At the DFT (PBEsol) level, MoPt2-type WPt2 shows a volume per atom of 15 A^3/atom. According to hybrid DFT (HSE06), tetragonal CaMo2O4 (space group I41/amd) has a calculated band gap of 2.3 eV. According to TM, MgPd5 (space group P-62m) (on the lattice of RuPd5) has an electronic density of states near the Fermi level (within about 0.2 eV) of 1.242 states/eV per atom. According to hybrid DFT (HSE06), trigonal BaZnSbH (space group P3m1) has a volume per atom of 24 A^3/atom. According to HISS, tetragonal TiIn3 (space group I4/mmm) has a calculated band gap of 0.0 eV. At the DFT (r2SCAN) level, orthorhombic MgLa2 (space group Cmcm) (under biaxial strain of +1% in the (001) plane) shows a lattice parameter a of 4.011 Å, a unit cell dimension b of 18.09 Å, a c-axis length of 5.693 Å, a density of 4.856 g/cm^3, a mean nearest-neighbour distance of 3.453 Å and a shortest bond length from La to its first coordination sphere of 3.440 Å. According to MACE-MPA-0 (machine-learned potential), orthorhombic Ag2FeVS4 (space group Amm2) (remark: not the ground state; doubtful) has a ΔEf of -0.3 eV atom⁻¹. According to DFT (r2SCAN), monoclinic yttrium orthoborate (YBO3) (space group P21/m) (at the lattice parameters of LaBO3) has a calculated direct band gap of 4.911 eV.